{"formula": "NaCl", "sg": "Fm-3m, #225", "case": "[110] tensile deformation with full transverse and shear relaxation", "xc": "r2SCAN meta-GGA", "remark": "past the first instability in r2SCAN", "transverse strain (perpendicular to the load and to [001], at 22.5% tensile strain) [%]": -4.2, "transverse strain (perpendicular to the load and to [001], at 25% tensile strain) [%]": -4.2, "transverse strain (perpendicular to the load and to [001], at 25.6% tensile strain) [%]": -4.1, "transverse strain (perpendicular to the load and to [001], at 26.2% tensile strain) [%]": -4.1, "transverse strain (perpendicular to the load and to [001], at 27.5% tensile strain) [%]": -4.0, "transverse strain (perpendicular to the load and to [001], at 28.1% tensile strain) [%]": -3.9}
{"formula": "WC", "sg": "P-6m2", "case": "WC-type structure, under a constant hydrostatic pressure of 4 GPa, in tension along [0001], other stresses relaxed, stress and strain counted from the hydrostatic state", "xc": "r2SCAN meta-GGA", "transverse strain (along [2-1-10], at 1% tensile strain) [%]": -0.2, "transverse strain (along [2-1-10], at 2.5% tensile strain) [%]": -0.4, "transverse strain (along [2-1-10], at 5% tensile strain) [%]": -0.8, "transverse strain (along [2-1-10], at 7.5% tensile strain) [%]": -1.2, "transverse strain (along [2-1-10], at 10% tensile strain) [%]": -1.6, "transverse strain (along [2-1-10], at 12.5% tensile strain) [%]": -1.9}